Calculated properties

[rev-vdW-DF2] Me-amd-covered Al/Ni-terminated NiAl(110), 0.94 nm² cell, Me-amd: N,N'-dimethylacetamidinate (remark: the surface itself rearranges; a forced packing, past saturation): Φ at 5.3 adsorbates per nm² = 3.15 eV, average net Bader charge on each adsorbate at 5.3 nm^-2 = -0.85 e
[r2SCAN+rVV10] clean Si(001)-2×1, reaction SiH2(g) → SiH2* (addition to dangling bonds; the Si atom bridges the two sites) at neighbouring atoms of two dimers in one row (bare Ge and bare Ge), 2.36 nm² cell (remark: this method missed its lab check on barriers; a state with two lone dangling bonds may have a lower, spin-polarized form; no saddle was found): ΔE‡ (from the start of the path) = 0.00 eV